Within PBE0-D3(BJ)//ωB97X-D3(BJ), the gas-phase conversion of NbF4I to NbF3I2 via protonolysis by HI with release of HF (remark: the same calculation in ωB97M-V missed its lab check on transition metals' reaction enthalpies) is found to have a ΔH_rxn at 298 K of 30.3 kJ/mol.
the gas-phase protolysis of nickel acetylacetonate, Ni(acac)2 + HCOOH → Ni(HCOO)(acac) + Hacac (Hacac: acetylacetone (enol), acac: acetylacetonate) was studied in r2SCAN-D4//ωB97X-D3(BJ) (remark: the same calculation in ωB97M-V missed its lab check on transition metals' reaction enthalpies; a ground state's spin is unsure), where its ΔH_rxn at 298 K equals 31.9 kJ/mol.
Within ωB97M-V//ωB97X-D3(BJ), the gas-phase oxygen transfer IrCp + N2O → IrOCp + N2 (remark: this method missed its lab check on transition metals' reaction enthalpies; strong spin-orbit coupling is left out) is found to have a ΔH_rxn at 298 K of -475.3 kJ/mol, a reaction free energy ΔG at 100 °C and 1 bar of -460.5 kJ/mol, a reaction free energy ΔG at 200 °C and 1 bar of -456.7 kJ/mol, a reaction free energy ΔG at 300 °C and 1 bar of -453.0 kJ/mol and a reaction free energy ΔG at 400 °C and 1 bar of -449.2 kJ/mol.
the gas-phase conversion of MoOCl2I2 to MoOClI3 via protonolysis by HI with release of HCl was studied in PBE0-D3(BJ)//ωB97X-D3(BJ) (remark: the same calculation in ωB97M-V missed its lab check on transition metals' reaction enthalpies), where its ΔH_rxn at 298 K equals -14.4 kJ/mol.